{"formula": "the reaction N2O* → NO* + N* on Mo(110) precovered with 10.7 CO per nm²", "case": "1.12 nm² cell", "xc": "r2SCAN+rVV10//rev-vdW-DF2", "remark": "the same calculation in rev-vdW-DF2 missed its lab check on clean surfaces' barriers; the barrier may be too high, as the path starts above the reactants' lowest state", "reverse activation barrier from the separately adsorbed products [eV]": 2.42}